We ran r²SCAN on an In atom (bonded to 5 O; to 6 O without the defect; 2.52 Å from the defect) at an O vacancy (charge +2; the missing O was bonded to 3 In and 1 Zn; nearest metals Zn at 2.1 Å, In at 2.4 Å, In at 2.5 Å, In at 2.6 Å and In at 3.1 Å) in a-In-Zn-O (cation ratio In:Zn = 5:1) (remark: not checked against measurements; a learned potential made the glass; without the cell's charged background, about 0.2 eV higher per unit of positive charge; with the core hole its sign may differ) and found that its In 1s XPS binding energy shift (initial-state approximation) referenced to the mean of all In sites in the defect-free film is 0.00 eV and its In 1s binding energy shift in the initial-state approximation, relative to the same atom without the defect is 0.36 eV.
When an In atom (bonded to 6 O; 3.29 Å from the defect) at an O vacancy (charge +2; the missing O was bonded to 3 In and 1 Zn; nearest metals Zn at 2.0 Å, In at 2.4 Å, In at 2.5 Å, In at 2.6 Å and In at 3.3 Å) in a-In-Zn-O (cation ratio In:Zn = 2:1) is calculated with r²SCAN (remark: not checked against measurements; a learned potential made the glass; without the cell's charged background, about 0.2 eV higher per unit of positive charge; with the core hole its sign may differ), the In 1s XPS binding energy shift (initial-state approximation) referenced to the mean of all In sites in the defect-free film is 0.24 eV and the In 1s binding energy shift in the initial-state approximation, relative to the same atom without the defect is 0.37 eV.
When an In atom (bonded to 6 O; 2.67 Å from the defect) at interstitial H (charge -1; as a hydroxyl; nearest metals Ga at 2.3 Å, In at 2.7 Å, Zn at 2.7 Å, In at 2.9 Å and In at 3.0 Å) in amorphous In-Ga-Zn oxide (In:Ga:Zn = 2:1:3) is calculated with r²SCAN (remark: not checked against measurements; a learned potential made the glass; the structure isn't a minimum in HSE06; it may ionize in a larger cell; metals trap two of the electrons, and in HSE06 such forms are almost never as stable as charge +1; without the cell's charged background, about 0.2 eV higher per unit of positive charge; with the core hole its sign may differ), the In 1s XPS binding energy shift (initial-state approximation) referenced to the mean of all In sites in the defect-free film is -0.01 eV and the In 1s binding energy shift in the initial-state approximation, relative to the same atom without the defect is 0.23 eV.
When an In atom (bonded to 6 O; 3.85 Å from the defect) at an O vacancy with one H 4.6 Å away (charge +1; as H on metal; the missing O was bonded to 1 In and 3 Zn; the metals nearest to the vacant site are Zn at 1.9 Å, Zn at 2.3 Å, In at 2.6 Å, Zn at 2.9 Å and Ga at 3.2 Å) in amorphous InGaZnO4 (cooled at 270 K/ps) is calculated with r²SCAN (remark: not checked against measurements; a learned potential made the glass; includes a lasting rearrangement of the glass; without the cell's charged background, about 0.2 eV higher per unit of positive charge; with the core hole its sign may differ), the In 1s XPS binding energy shift (initial-state approximation) referenced to the mean of all In sites in the defect-free film is 0.23 eV and the In 1s binding energy shift in the initial-state approximation, relative to the same atom without the defect is 0.31 eV.
We ran r²SCAN on an In atom (bonded to 6 O; to 7 O without the defect; 2.39 Å from the defect) at interstitial H (charge +1; as a hydroxyl; nearest metals Zn at 2.3 Å, In at 2.4 Å, Ga at 2.6 Å, In at 2.6 Å and Ga at 2.8 Å) in non-crystalline In–Ga–Zn oxide with [In]:[Ga]:[Zn] = 1:2:1 (remark: not checked against measurements; a learned potential made the glass; without the cell's charged background, about 0.2 eV higher per unit of positive charge; with the core hole its sign may differ) and found that its In 1s XPS binding energy shift (initial-state approximation) referenced to the mean of all In sites in the defect-free film is 0.28 eV and its In 1s binding energy shift in the initial-state approximation, relative to the same atom without the defect is 0.28 eV.
We ran r²SCAN on an In atom (bonded to 5 O; to 6 O without the defect; 2.54 Å from the defect) at an O vacancy holding one H (charge -1; as H on metal; the missing O was bonded to 1 In, 2 Ga and 1 Zn; nearest metals Zn at 1.6 Å, Ga at 2.0 Å, Ga at 2.1 Å, In at 2.5 Å and Ga at 2.9 Å) in non-crystalline In–Ga–Zn oxide with [In]:[Ga]:[Zn] = 2:3:1 (remark: not checked against measurements; a learned potential made the glass; it may ionize in a larger cell; metals trap two of the electrons, and in HSE06 such forms are almost never as stable as charge +1; without the cell's charged background, about 0.2 eV higher per unit of positive charge; with the core hole its sign may differ) and found that its In 1s XPS binding energy shift (initial-state approximation) referenced to the mean of all In sites in the defect-free film is 0.22 eV and its In 1s binding energy shift in the initial-state approximation, relative to the same atom without the defect is 0.27 eV.
When an In atom (bonded to 5 O; 3.63 Å from the defect) at an O vacancy holding two H (charge +2; as one H on metal and a hydroxyl; the missing O was bonded to 1 In and 2 Ga; nearest metals Ga at 2.0 Å, Ga at 2.1 Å, In at 2.4 Å, In at 3.0 Å and Ga at 3.7 Å) in a-In-Ga-O (cation ratio In:Ga = 2:1) is calculated with r²SCAN (remark: not checked against measurements; a learned potential made the glass; without the cell's charged background, about 0.2 eV higher per unit of positive charge; with the core hole its sign may differ), the In 1s XPS binding energy shift (initial-state approximation) referenced to the mean of all In sites in the defect-free film is 0.34 eV and the In 1s binding energy shift in the initial-state approximation, relative to the same atom without the defect is 0.38 eV.
We ran r²SCAN on an In atom (bonded to 6 O; 3.07 Å from the defect) at interstitial H (charge +1; as a hydroxyl; nearest metals Ga at 2.4 Å, In at 2.6 Å, Ga at 2.7 Å, Ga at 2.9 Å and Ga at 3.0 Å) in a-In-Ga-O (cation ratio In:Ga = 1:5) (remark: not checked against measurements; a learned potential made the glass; without the cell's charged background, about 0.2 eV higher per unit of positive charge; with the core hole its sign may differ) and found that its In 1s XPS binding energy shift (initial-state approximation) referenced to the mean of all In sites in the defect-free film is -0.17 eV and its In 1s binding energy shift in the initial-state approximation, relative to the same atom without the defect is 0.14 eV.
When an In atom (neighbours O at 2.06, 2.10 and 2.10 Å; H at 1.68 Å; nearest metal Ga at 3.39 Å; 1.68 Å from the defect) at interstitial H (charge -1; as H on metal; nearest metals In at 1.7 Å, Ga at 2.7 Å, In at 2.8 Å, Ga at 2.8 Å and Ga at 3.4 Å) in a-In-Ga-O (cation ratio In:Ga = 1:1) is calculated with r²SCAN (remark: not checked against measurements; a learned potential made the glass; usually not the lowest form at this charge; without the cell's charged background, about 0.2 eV higher per unit of positive charge; with the core hole its sign may differ), the In 1s XPS binding energy shift (initial-state approximation) referenced to the mean of all In sites in the defect-free film is 0.46 eV and the In 1s binding energy shift in the initial-state approximation, relative to the same atom without the defect is -0.28 eV.
We ran r²SCAN on an In atom (bonded to 4 O; to 5 O without the defect; 2.49 Å from the defect) at interstitial H (charge +1; as a hydroxyl; nearest metals In at 2.5 Å, Ga at 2.6 Å, Zn at 2.6 Å, In at 2.6 Å and In at 2.7 Å) in non-crystalline In–Ga–Zn oxide with [In]:[Ga]:[Zn] = 3:1:1 (remark: not checked against measurements; a learned potential made the glass; without the cell's charged background, about 0.2 eV higher per unit of positive charge; with the core hole its sign may differ) and found that its In 1s XPS binding energy shift (initial-state approximation) referenced to the mean of all In sites in the defect-free film is 0.35 eV and its In 1s binding energy shift in the initial-state approximation, relative to the same atom without the defect is 0.11 eV.
When an In atom (neighbours O at 2.09, 2.09, 2.16, 2.20, 2.33 and 2.43 Å; nearest metal Ga at 3.33 Å) in a-In-Ga-O (cation ratio In:Ga = 3:1) (defect-free quenched configuration #7) is calculated with r²SCAN (remark: not checked against measurements; a learned potential made the glass), the In 1s XPS binding energy shift (initial-state approximation) referenced to the mean of all In sites in the defect-free film is -0.08 eV.
We ran r²SCAN on an In atom (bonded to 6 O; 4.00 Å from the defect) at an O vacancy holding one H (charge -1; as H on metal; the missing O was bonded to 1 In and 2 Ga; nearest metals Ga at 1.8 Å, In at 2.1 Å, Ga at 2.4 Å, In at 3.0 Å and Ga at 3.6 Å) in a-In-Ga-O (cation ratio In:Ga = 1:2) (remark: not checked against measurements; a learned potential made the glass; it may ionize in a larger cell; metals trap two of the electrons, and in HSE06 such forms are almost never as stable as charge +1; without the cell's charged background, about 0.2 eV higher per unit of positive charge; with the core hole its sign may differ) and found that its In 1s XPS binding energy shift (initial-state approximation) referenced to the mean of all In sites in the defect-free film is -0.35 eV and its In 1s binding energy shift in the initial-state approximation, relative to the same atom without the defect is 0.08 eV.